Computed values

compound & system & method & remark & result \\
\hline
H-covered 4H-SiC(000-1) & reaction H* + H* → H2(g) (recombinative desorption) at two neighbouring top atoms (C-H and C-H), 0.98 nm² cell & transition-state theory on ωB97M-V//r2SCAN+rVV10 & r2SCAN+rVV10 missed its lab check on barriers; a spin crossing wasn't calculated & log10 k (k in s⁻¹) at 1100 °C -3.8; log10 k (k in s⁻¹) at 1350 °C -1.0; log10 k (k in s⁻¹) at 1600 °C 1.1 \\
H-covered AlN(000-1) & reaction H* + H* → H2(g) (recombinative desorption) at two neighbouring top atoms (N-H and N-H), H on three top atoms in four, 1.00 nm² cell & transition-state theory on r2SCAN+rVV10 & this method missed its lab check on barriers; a spin crossing wasn't calculated; its electronic state is in doubt; the path was followed in a higher electronic state & log10 k (k in s⁻¹) at 1100 °C -4.0; log10 k (k in s⁻¹) at 1350 °C -1.1; log10 k (k in s⁻¹) at 1600 °C 1.1 \\
clean Ge(001)-(2×1) surface & reaction P (second layer) + Ge (top layer) → P (top layer) + Ge (second layer) (direct exchange between the top two layers; the two bonded atoms swap places directly, with no adatom or vacancy to help), surface supercell of 2.56 nm² & transition-state theory on r2SCAN+rVV10 & not checked against measurements; its electronic state is in doubt & decadic logarithm of the kinetic constant in 1/s for an intermediate crossing the barrier at 300 °C -0.1; decadic logarithm of the kinetic constant in 1/s for an intermediate crossing the barrier at 400 °C 2.0; decadic logarithm of the kinetic constant in 1/s for an intermediate crossing the barrier at 500 °C 3.4 \\
otherwise hydrogen-terminated Si(001) 2x1 surface & reaction SiH3* + H* → SiH2* + H2(g) (elimination from an adsorbed fragment; the group's H leaves with the other site's H, and its Si atom bonds to that site) at neighbouring atoms of two dimers in one row (Si-SiH3 and Si-H), surface supercell of 2.36 nm² & transition-state theory on RPBE//r2SCAN+rVV10 & not checked against measurements & log10 k (k in s⁻¹) at 400 °C -9.4; log10 k (k in s⁻¹) at 600 °C -4.3; log10 k (k in s⁻¹) at 800 °C -1.1; log10 k (k in s⁻¹) at 1000 °C 1.1 \\
Si0.5Ge0.5(100), with OH on each dimer's Si and H on its Ge, on alternate sides of the row & etch step (*Ge)2(*GeH)Si(OH) + HF(g) + HF(g) → (*Ge)2(*GeH)SiF + HF(g) + H2O(g) (HF replacing OH, with a second HF as the proton's relay), at the Si that starts bonded to O at 1.66, Ge at 2.39, Ge at 2.39 and Ge at 2.46 Å, whose 1.66 Å bond breaks, 1.22 nm² cell & transition-state theory on RPBE//r2SCAN+rVV10 & r2SCAN+rVV10 missed its lab check on barriers; one random arrangement of the alloy & log base 10 of the per-second reaction rate constant of the adsorbed species at 25 °C -4.6; log base 10 of the per-second reaction rate constant of the adsorbed species at 250 °C 2.4; log base 10 of the per-second reaction rate constant of the adsorbed species at 600 °C 6.1 \\
W(110) with a terrace Cl coverage of 3.5 nm⁻² & etch step *WCl3 + *Cl → WCl4(g) (the W is an adatom, and takes Cl from the terrace), cell area 1.13 nm² & transition-state theory on RPBE//r2SCAN+rVV10 & not checked against measurements; a higher saddle may lie on the way; the products lie above the transition state & log10 k for crossing the barrier at 25 °C (k in s⁻¹) 1.6; log10 k for crossing the barrier at 250 °C (k in s⁻¹) 6.5; log10 k for crossing the barrier at 600 °C (k in s⁻¹) 9.1 \\
α-cristobalite SiO2(101) with 4.9 single silanols per nm² & etch step (*O)3Si(OH) + HF(g) + MeOH(g) → (*O)3SiF + CH3OH(g) + H2O(g) (HF replacing OH, with MeOH as the proton's relay), 1.63 nm² cell & transition-state theory on r2SCAN+rVV10 & this method missed its lab check on barriers; the products lie above the transition state & log10 of the kinetic constant in s⁻¹ for the adsorbed molecule passing over the barrier at 25 °C -3.2; log10 of the kinetic constant in s⁻¹ for the adsorbed molecule passing over the barrier at 250 °C 3.2; log10 of the kinetic constant in s⁻¹ for the adsorbed molecule passing over the barrier at 600 °C 6.5 \\
a-HfO$_{2}$ surface, OH coverage 6.7 nm⁻² & reaction O-HfCl3* + H2O → O-HfCl2(OH)* + HCl (co-reactant's ligand exchange; following O-H* + HfCl4 → O-HfCl3* + HCl; the grafted Hf is bonded to one O and one OH of the surface), surface supercell of 1.19 nm² & transition-state theory on ωB97M-V//r2SCAN+rVV10 & r2SCAN+rVV10 missed its lab check on barriers; one patch of a glass that a learned potential made; the barrier may be largely the molecule's release from another site; the products lie above the transition state & log10[k(400 °C)/s⁻¹], starting from the adsorbed state 4.9 \\
Nb(110) with a terrace Cl coverage of 3.3 nm⁻² & etch step *NbCl2 + *Cl → NbCl3(g) (the Nb is an adatom, and takes Cl from the terrace), cell area 1.23 nm² & transition-state theory on RPBE//r2SCAN+rVV10 & not checked against measurements; the products lie above the transition state & log10 k for crossing the barrier at 25 °C (k in s⁻¹) 5.7; log10 k for crossing the barrier at 250 °C (k in s⁻¹) 8.9; log10 k for crossing the barrier at 600 °C (k in s⁻¹) 10.6 \\
otherwise H-covered Si(001)-2×1, with one Sn atom just under the site & reaction SiHCl3(g) → SiHCl2* + Cl* (dissociative adsorption) at the two atoms of one dimer (bare Si and bare Si), 2.36 nm² cell & transition-state theory on rev-vdW-DF2//r2SCAN+rVV10 & r2SCAN+rVV10 missed its lab check on barriers & log10[k(800 °C)/s⁻¹], starting from the adsorbed state 10.8; log10[k(1000 °C)/s⁻¹], starting from the adsorbed state 11.0 \\
clean Mo(110) & reaction CoCp(CO)2 → Co(C5H5)(CO)* + CO* (dissociative adsorption), surface supercell of 1.12 nm² & transition-state theory on r2SCAN+rVV10 & this method missed its lab check on barriers & log10[k(100 °C)/s⁻¹], starting from the adsorbed state 9.8; log10[k(200 °C)/s⁻¹], starting from the adsorbed state 10.5; log10[k(300 °C)/s⁻¹], starting from the adsorbed state 11.0; log10[k(400 °C)/s⁻¹], starting from the adsorbed state 11.4 \\
tetragonal SrTiO$_{3}$(001) (clean, TiO$_{2}$-terminated) & etch step *OH + *OH → *O + H2O(g) (H2O forming from OH and a neighbouring OH; once the site has reacted with 2 HBr), cell area 1.21 nm² & transition-state theory on HSE06-D3(BJ)//r2SCAN+rVV10 & not checked against measurements; the initial surface may have a lower form; the products lie above the transition state & log10 k for crossing the barrier at 25 °C (k in s⁻¹) -2.3; log10 k for crossing the barrier at 250 °C (k in s⁻¹) 4.2; log10 k for crossing the barrier at 600 °C (k in s⁻¹) 7.6 \\